Sr2NCl (R-3m) by r2SCAN meta-GGA -> ΔEf -1.7 eV per atom
KZnSb (P63/mmc, #194) by r2SCAN meta-GGA -> ΔEf -0.5 eV per atom
PbPtO3 (R-3, #148) by r2SCAN meta-GGA -> ΔEf -0.9 eV per atom
BaMgIn3 (I-4m2, #119) by r2SCAN+rVV10 -> ΔEf -0.5 eV per atom
RbTl2TaSe4 (I-42m, #121) by r2SCAN+rVV10 -> ΔEf -0.9 eV per atom
ZnWO2Cl4 (I-4m2, #119) by r2SCAN+D4 -> ΔEf -1.6 eV per atom
LiTl2YF6 (Fm-3m, #225) by r2SCAN+rVV10 -> ΔEf -3.2 eV per atom
TiRuBe2 (Fm-3m, #225) by DFT (PBE) -> ΔEf -0.3 eV per atom
CaAl2O4 (P21/m, #11) by HSE06 hybrid DFT -> ΔEf -3.2 eV per atom; vs expt.: CaAl2O4 (P21/c): formation enthalpy = -2327 kJ/mol (298 K)
NbNi2Si2 (I4/mmm) by r2SCAN meta-GGA -> ΔEf -0.6 eV per atom
NiRhBe2 (Fm-3m) by DFT (PBEsol) -> ΔEf -0.6 eV per atom
Na2TiO3 (C2/m, #12) by HSE06 hybrid DFT -> ΔEf -2.5 eV per atom; vs expt.: Na2TiO3 (phase not stated): formation enthalpy = -1576.1 kJ/mol (298 K)
CaLa2S4 (I-42d, #122) by r2SCAN+rVV10 -> ΔEf -2.5 eV per atom
Li2PrBr3 (R3m, #160) by r2SCAN+rVV10 -> ΔEf -1.6 eV per atom
CuTeSeCl (P21/c, #14) by r2SCAN+rVV10 -> ΔEf -0.4 eV per atom
Ti2IrB2 (Cmmm, #65) by r2SCAN meta-GGA -> ΔEf -1.0 eV per atom
TiAuCd3 (P4/nmm) by r2SCAN+rVV10 -> ΔEf -0.2 eV per atom
RbIrP (P4/nmm, #129) by vdW-DF3-opt2 -> ΔEf -0.5 eV per atom
VCrB4 (R3m) by DFT (PBEsol) -> ΔEf -0.6 eV per atom
SnGeS3 (Ima2, #46) by r2SCAN+rVV10 -> ΔEf -0.4 eV per atom
PdTeS (Pca21, #29) by r2SCAN meta-GGA -> ΔEf -0.3 eV per atom
NaBaBr3 (Cmcm, #63) by r2SCAN meta-GGA -> ΔEf -2.2 eV per atom
KCe(BO3)(TeO3) (R3) by r2SCAN+rVV10 -> ΔEf -2.4 eV per atom
Li2CuP (F-43m, #216) by r2SCAN meta-GGA -> ΔEf -0.6 eV per atom